Simulation summary

TiTaC2 (space group Pmmn), +2.4% uniaxial strain along [100], other dimensions held | r²SCAN+SOC | density of states within about 0.2 eV of the Fermi level: 0.289 states/eV per atom | energy relative to the unstrained cell: 11.04 meV/atom | uniaxial stress, positive in tension: 13.34 GPa
InAlO3 (space group #140) | SCAN (remark: doubtful: it includes the strain energy of another functional's geometry) | energy of formation: -2.4 eV per atom
CeNi2Si2 (space group #139) | PW91 | density of states within about 0.2 eV of the Fermi level: 1.237 states/eV per atom
PtS2, free-standing 2D crystal, same cell size and shape as PtSe2 | DFT-PBEsol (remark: without LO-TO splitting) | top optical phonon: 318 cm⁻¹
Ca3Ru2O7 (space group #139) | MACE-MPA-0 (machine-learned potential) | shear modulus (Hill average): 45.99 GPa | Young's modulus (Hill average): 125.3 GPa | elastic constant C11: 205.4 GPa | elastic constant C12: 112.8 GPa | elastic constant C13: 127.7 GPa | elastic constant C33: 226.3 GPa
BAs, free-standing 2D crystal | DFT-PBE | lowest optical phonon at the zone centre (negative if imaginary): 191.5 cm⁻¹
KLaAu4O8 (space group I-4), +1% biaxial strain in the (001) plane | SevenNet-0 (machine-learned potential) | volume: 15 Å³ per atom
NaCl-type HgTe | PET-MAD-S 1.6 (machine-learned potential) | shear modulus (Hill average): 18.88 GPa | Young's modulus (Hill average): 50.51 GPa | energy relative to the wurtzite structure: 148.6 meV/atom | Poisson's ratio (Hill average): 0.338 | longitudinal speed of sound in a polycrystal: 2.837 km/s | transverse speed of sound in a polycrystal: 1.403 km/s [lab value: HgTe (F-43m): shear modulus = 14.6 GPa (290 K, Hill average from single-crystal stiffnesses), Young's modulus = 39.4 GPa (290 K, Hill average from single-crystal stiffnesses), Poisson's ratio = 0.35 (290 K, Hill average from single-crystal stiffnesses), longitudinal speed of sound = 2.76 km/s (298 K)]